Ibam Ba2ZnAs2(010) on P42/mnm MnF2(110)
functional: r2SCAN+rVV10 with HSE06 band edges
valence band offset of the film with respect to the substrate: 3.27 eV
conduction band offset of the film with respect to the substrate: -0.431 eV